{"compound": "monoclinic GeSSe", "space_group": "Pc", "method": "DFT-PBEsol", "me* [mₑ]": 0.66}
{"compound": "monoclinic AsAl₂BN₄", "space_group": "Cm", "system": "under 2 GPa pressure", "method": "PET-OMAD-S (machine-learned potential)", "volume per atom [Å³/atom]": 9.3}
{"compound": "tetragonal SrSnTi₂O₆", "space_group": "P4/mmm", "method": "DFT-PBEsol", "ρ [g/cm3]": 5.563, "average nearest-neighbor distance ⟨dNN⟩ [Å]": 2.110, "lattice parameter along the a axis [Å]": 3.901, "cell length c [Å]": 7.808, "mean distance between the titanium site and the 6 closest atoms [Å]": 1.951}
{"compound": "Ge3Hf3N8", "space_group": "P-6", "system": "-3% biaxial strain in the (0001) plane", "method": "HSE06@PBE", "computed E_gap [eV]": 2.67}
{"compound": "w-BN", "space_group": "P63mc", "system": "+1.2% uniaxial strain along [1-100]", "method": "GFN1-xTB (tight binding)", "orientationally averaged effective hole mass (harmonic average) [mₑ]": 0.985, "total energy per atom referenced to zero strain [meV atom⁻¹]": 2.264, "uniaxial stress (tension positive) [GPa]": 10.18}
{"compound": "orthorhombic lithium orthotantalate", "space_group": "Pmn2₁", "system": "under uniaxial strain of +1% in the [001] direction", "method": "rSCAN", "remark": "doubtful", "orientationally averaged effective hole mass (harmonic average) [mₑ]": 3.544}
{"compound": "tetragonal TiCoNiAl", "space_group": "P4mm", "method": "DFT-PBEsol", "computed E_gap [eV]": 0.00}
{"compound": "orthorhombic ordered SrHf₀.₅Ti₀.₅O₃", "space_group": "Amm2", "method": "SevenNet-0 (machine-learned potential)", "remark": "without LO-TO splitting", "highest phonon wavenumber at q = 0 (without LO–TO splitting) [cm^-1]": 745}
{"compound": "orthorhombic ordered Si₀.₅Ge₀.₅", "space_group": "Ama2", "system": "uniaxial [100] strain of +1.6%, laterally clamped", "method": "GFN1-xTB (tight binding)", "computed smallest valence-to-conduction band gap at the same k-point [eV]": 0.344}
{"compound": "orthorhombic Mg₂Cd", "space_group": "Cmcm", "method": "MACE-MPA-0 (machine-learned potential)", "volume per atom [Å³/atom]": 22.0}
{"compound": "Ca6Mn5O15", "space_group": "R32", "method": "PBE+U", "maximum spin magnetic moment on a single atom [Bohr magnetons]": 3.940}
{"compound": "monoclinic Mo₃ReS₆Se₂", "space_group": "Cm", "system": "[100]–[010] shear strain: +1.5%", "method": "r²SCAN+D3(BJ)", "density of states within about 0.4 eV of the Fermi energy [states/eV per atom]": 0.258, "total energy per atom referenced to zero strain [meV atom⁻¹]": 0.267, "stress in shear [GPa]": 0.305}
{"compound": "trigonal ordered Sn₀.₂₅Si₀.₂₅Ge₀.₅", "space_group": "P3m1", "system": "under uniaxial strain of -1.2% in the [11-20] direction", "method": "GFN1-xTB (tight binding)", "volume per atom [Å³/atom]": 25.4}
{"compound": "HfTaSe₂Te₂", "system": "2D slab, εxx = +4%, other strain components zero, x ∥ shortest lattice vector", "method": "SevenNet-0 (machine-learned potential)", "total energy per atom referenced to zero strain [meV atom⁻¹]": 5.887, "σ2D (uniaxial, tensile positive) [N/m]": 1.149}
{"compound": "orthorhombic ordered Sn₀.₂₅Ge₀.₂₅Si₀.₅O₂", "space_group": "Cmmm", "method": "DFT-PBE", "orientationally averaged effective hole mass (harmonic average) [mₑ]": 1.388, "G_VRH [GPa]": 136.8, "polycrystalline Young's modulus (Hill) [GPa]": 341.8}
{"compound": "wurtzite CdS", "space_group": "P63mc", "method": "GW (G0W0@PBE)", "computed E_gap [eV]": 1.88, "measured": "band gap 2.42 eV (bulk)"}
{"compound": "rhombohedral ordered ZnSn₀.₅Ge₀.₅O₃", "space_group": "R3", "method": "SevenNet-0 (machine-learned potential)", "C44 [GPa]": 13.57, "Hill-averaged Poisson ratio": 0.405, "polycrystalline longitudinal elastic wave velocity vl [km s⁻¹]": 5.444, "shear sound speed (polycrystalline) [km s⁻¹]": 2.176, "elastic Debye temperature θD [K]": 328.7}
{"compound": "WMoN", "space_group": "R3m", "system": "at 6 GPa", "method": "DFT-PBEsol", "lattice parameter along the a axis [Å]": 2.859, "cell length c [Å]": 14.84, "ρ [g/cm3]": 13.94, "average nearest-neighbor distance ⟨dNN⟩ [Å]": 2.130, "minimum first-shell distance around Mo [Å]": 2.129, "longest Mo–neighbour distance in the first coordination sphere [Å]": 2.129}
{"compound": "monoclinic TiSn₃O₈", "space_group": "P2", "method": "DFT-PBEsol", "ρ [g/cm3]": 6.390, "average nearest-neighbor distance ⟨dNN⟩ [Å]": 1.987, "lattice parameter along the a axis [Å]": 4.705, "b [Å]": 5.706, "cell length c [Å]": 5.149, "angle β between the conventional lattice vectors a and c [degrees]": 90.33}
{"compound": "monoclinic CoPt₂Ni₃", "space_group": "Cm", "system": "+1.6% isotropic strain within the (100) plane", "method": "DFT-PBEsol", "lattice parameter along the a axis [Å]": 10.86, "b [Å]": 2.677, "cell length c [Å]": 5.224, "ρ [g/cm3]": 14.03, "average nearest-neighbor distance ⟨dNN⟩ [Å]": 2.522, "minimum first-shell distance around Pt [Å]": 2.521}
{"compound": "MoSiC2", "space_group": "R3m", "method": "TPSS", "density of states within about 0.2 eV of the Fermi energy [states/eV per atom]": 0.390, "average electron speed at the Fermi level [10⁵ m/s]": 3.104}
{"compound": "tetragonal Sr₂TiRuO₆", "space_group": "I4/m", "system": "under uniaxial strain of +1.5% in the [001] direction", "method": "DFT-r2SCAN", "volume per atom [Å³/atom]": 12.1}
{"compound": "trigonal PbSi₂C₂Sn", "space_group": "P3m1", "system": "under uniaxial strain of -3.6% in the [0001] direction", "method": "DFT (LDA)", "density of states within about 0.4 eV of the Fermi energy [states/eV per atom]": 0.263}
{"compound": "orthorhombic NiAg₂Al₅", "space_group": "Pmm2", "system": "+1.2% isotropic strain within the (001) plane", "method": "MACE-MPA-0 (machine-learned potential)", "total energy per atom referenced to zero strain [meV atom⁻¹]": 1.432, "average in-plane stress (σxx + σyy)/2 (tensile > 0) [GPa]": 1.236}
{"compound": "trigonal SnPb₅C₄Ge₂", "space_group": "P3m1", "system": "under 0.5 GPa pressure", "method": "DFT-PBEsol", "lattice parameter along the a axis [Å]": 3.642, "cell length c [Å]": 22.16, "ρ [g/cm3]": 8.797, "average nearest-neighbor distance ⟨dNN⟩ [Å]": 2.397, "minimum first-shell distance around Ge [Å]": 2.790, "longest Ge–neighbour distance in the first coordination sphere [Å]": 3.107}
{"compound": "monoclinic ordered TiTa₀.₅Nb₀.₅N₂", "space_group": "P2/m", "method": "vdW-DF-cx", "volume per atom [Å³/atom]": 10.1}
{"compound": "orthorhombic ordered Hf₀.₅Ti₀.₅Si", "space_group": "Pmn2₁", "system": "-2.25% isotropic strain within the (001) plane", "method": "PBE+D3(BJ)-ATM+SOC", "density of states within about 0.2 eV of the Fermi energy [states/eV per atom]": 0.282}
{"compound": "metacinnabar (mercury sulfide)", "method": "DFT-r2SCAN", "elastic Debye temperature θD [K]": 159.6, "measured": "HgS (phase not stated): Debye temperature 152 K (calorimetric, extrapolated to 0 K)"}
{"compound": "monoclinic Li₃CuF₆", "space_group": "P2₁/c", "method": "LDA+U", "remark": "doubtful: it includes the strain energy of another functional's geometry", "energy difference ΔE with respect to the Pna21 phase [meV atom⁻¹]": 11.50}
{"compound": "TiVSi2", "space_group": "Pmm2", "system": "+2.4% biaxial strain in the (010) plane", "method": "DFT-r2SCAN", "volume per atom [Å³/atom]": 14.0}
{"compound": "γ′-trinickel aluminide", "space_group": "Pm-3m", "method": "optB88-vdW", "total magnetic moment per atom [μ_B/atom]": 0.17, "measured": "saturation moment per atom 0.0575 μB (L12)"}
{"compound": "IrMoO5", "space_group": "Amm2", "method": "DFT-PBEsol", "lattice parameter along the a axis [Å]": 3.754, "b [Å]": 3.905, "cell length c [Å]": 12.34, "ρ [g/cm3]": 6.759, "average nearest-neighbor distance ⟨dNN⟩ [Å]": 1.882, "minimum first-shell distance around Ir [Å]": 1.877}